Task: estimate the r2SCAN+rVV10 result for a two-dimensional structure of tetragonal CrCu2S4 [P-42m] (N = 2 layers).
Answer: nearest-neighbor distance averaged over all atoms 2.159 Å, thickness t measured between outermost atomic centres 7.700 Å and average layer spacing d_avg 5.139 Å

Task: estimate the DFT (r2SCAN) result for tetragonal Ga2Au2Y(1 0 0) [I4/mmm] (7.9 Å thick film).
Answer: nearest-neighbor distance averaged over all atoms 2.684 Å, film thickness measured between the outermost atomic centers 6.473 Å and minimum interatomic distance 2.580 Å

Q: What does DFT (r2SCAN) give for orthorhombic AlFe2LaO6(1 0 0) [Imm2] (11.1 Å thick film)?
A: The nearest-neighbor distance averaged over all atoms is 1.959 Å, the film thickness measured between the outermost atomic centers is 10.34 Å and the minimum interatomic distance is 1.841 Å.

Q: What does DFT (PBEsol) give for rhombohedral AuK5P2(11-20) [R-3m] (11.1 Å thick film)?
A: The nearest-neighbor distance averaged over all atoms is 2.903 Å, the film thickness measured between the outermost atomic centers is 9.307 Å and the minimum interatomic distance is 2.376 Å.

Task: estimate the DFT (r2SCAN) result for tetragonal PtZr2Ge2(1 0 0) [P4/mbm] (6.5 Å thick film).
Answer: nearest-neighbor distance averaged over all atoms 2.648 Å, film thickness measured between the outermost atomic centers 5.530 Å and minimum interatomic distance 2.497 Å

Task: estimate the DFT (r2SCAN) result for monoclinic Ca4Sr3Ba2(0 0 1) [C2/m] (8.6 Å thick film).
Answer: nearest-neighbor distance averaged over all atoms 4.122 Å, film thickness measured between the outermost atomic centers 6.372 Å and minimum interatomic distance 4.051 Å

Task: estimate the hybrid DFT (HSE06) result for tetragonal Li2KSbSe4(1 0 0) [I-42m] (7.0 Å thick film).
Answer: nearest-neighbor distance averaged over all atoms 2.603 Å, film thickness measured between the outermost atomic centers 6.403 Å and minimum interatomic distance 2.450 Å

Task: estimate the DFT (PBEsol) result for monoclinic SnCuAgTe3(0 1 0) [P21/m] (4.3 Å thick film).
Answer: nearest-neighbor distance averaged over all atoms 2.596 Å, film thickness measured between the outermost atomic centers 3.205 Å and minimum interatomic distance 2.422 Å

Task: estimate the DFT (r2SCAN) result for cubic ZnAuPdSc(1 1 0) [F-43m] (13.5 Å thick film).
Answer: nearest-neighbor distance averaged over all atoms 2.723 Å, film thickness measured between the outermost atomic centers 11.45 Å and minimum interatomic distance 2.625 Å

Q: What does r2SCAN+D3(BJ) give for a two-dimensional structure of trigonal ThLi2Br6 [P-31m] (1L nanosheet)?
A: The nearest-neighbor distance averaged over all atoms is 2.776 Å, the thickness t measured between outermost atomic centres is 3.126 Å and the unit cell dimension a is 6.944 Å.

Q: What does DFT (PBEsol) give for the (110) surface of Ir2CoZn [P4mm] (5.7 Å film)?
A: The nearest-neighbor distance averaged over all atoms is 2.514 Å, the film thickness measured between the outermost atomic centers is 4.129 Å and the minimum interatomic distance is 2.457 Å.

Task: estimate the DFT (PBEsol) result for cubic Mn2TiSb(1 1 0) [Fm-3m] (4.2 Å thick film) (remark: doubtful).
Answer: nearest-neighbor distance averaged over all atoms 2.436 Å, film thickness measured between the outermost atomic centers 2.997 Å and minimum interatomic distance 2.365 Å

Task: estimate the hybrid DFT (HSE06) result for the (001) surface of NiSiO3 [C2/c] (4.9 Å film).
Answer: nearest-neighbor distance averaged over all atoms 1.686 Å, film thickness measured between the outermost atomic centers 3.535 Å and minimum interatomic distance 1.592 Å

Task: estimate the DFT (PBEsol) result for orthorhombic AlInBP3(0 1 0) [Imm2] (7.4 Å thick film).
Answer: nearest-neighbor distance averaged over all atoms 2.197 Å, film thickness measured between the outermost atomic centers 5.886 Å and minimum interatomic distance 1.934 Å

Q: What does DFT (r2SCAN) give for the (110) surface of Cr3C2 [Cmcm] (5.3 Å film)?
A: The nearest-neighbor distance averaged over all atoms is 1.900 Å, the film thickness measured between the outermost atomic centers is 4.029 Å and the minimum interatomic distance is 1.868 Å.

Q: What does hybrid DFT (HSE06) give for clinopyroxene cobalt metagermanate(0 0 1) (4.9 Å thick film)?
A: The nearest-neighbor distance averaged over all atoms is 1.769 Å, the film thickness measured between the outermost atomic centers is 5.084 Å and the minimum interatomic distance is 1.712 Å.